| formula | case | theory | remark | result |
|---|---|---|---|---|
| anatase TiO2 with 1 Ba for Ti and 2 interstitial H in 8 formula units | lowest arrangement found, stress-free, space group P1, the ideal anatase cell's axes a ≤ b, single domain at 0 K and fixed strain | DFT (LDA) | the same calculation in r2SCAN+rVV10 missed its lab check | average static permittivity ⟨ε_s⟩ 33.0; total (electronic + ionic) dielectric constant along a 38.3; static κ along the b axis 35.8; c-axis static dielectric constant 24.9 |
| otherwise H-saturated Si(001)(2×1) containing rebonded SB steps | reaction SiHCl3(g) → SiHCl2* + Cl* (dissociative adsorption; SiHCl2 goes to the Ge atom and Cl to the Si atom) at two neighbouring rebonded atoms at a step's foot (bare Si and bare Ge), A = 4.73 nm² per surface cell | r²SCAN+rVV10 | - | transition-state interatomic distance of the Si–Ge bond made in the reaction 3.05 angstrom; transition-state interatomic distance of the Cl–Si bond made in the reaction 2.51 angstrom; TS bond length of the Si–Cl bond that is cleaved 2.16 angstrom; lower bound on ν_imag at the transition state 97 cm⁻¹ |